1. Ge2 N2 O1 in No. 36, +1.6% biaxial strain in the (001) plane, other dimensions held: HSE computed smallest direct gap 4.308 eV